Calculated properties

* AlGa₂NP₂(100) (I-4m2, #119), 5.5 Å thick film: DFT-HSE06 ionization potential (IP) 5.5 eV
* CN₄NbTi₄ (R-3m, #166), P_{N} (next to 6 Ti), 25% P substitution: rev-vdW-DF2 density of electronic states g(E) within roughly 0.4 eV on either side of the Fermi level 0.449 states/eV per atom
* CF₂Sc₂ (P-3m1, #164): vdW-DF3-opt1 modulus of rigidity (Hill average) 59.83 GPa, E_Hill 143.2 GPa, elastic stiffness c11 270.1 GPa, elastic stiffness c12 74.87 GPa, elastic stiffness c13 54.00 GPa
* K₃YCl₆ (potassium yttrium chloride) (R-3, #148), O_{Cl}, site fraction 1/24: DFT-PBEsol net spin magnetization integrated over the cell 1 Bohr magnetons, largest atomic spin magnetic moment 0.701 Bohr magnetons